Calculated properties

AuCu4Sn3 [Pmm2], Ag_{Au}, 1 in every 4 substituted by vdW-DF-cx => density of states within about 0.4 eV of the Fermi level 0.399 states/eV per atom